First-principles data

Within r2SCAN meta-GGA, Y2PtGe (P2_1/m, monoclinic) is found to have a field gradient Vzz (Pt) of 40.0 ×10²¹ V/m² and a field gradient's asymmetry (Pt) of 0.16.

Within r2SCAN+rVV10, NaHgGaBr4 (C2/m) is found to have a quadrupole coupling size (Hg) of 21.8 MHz and a highest NQR line (Hg) of 11.0 MHz.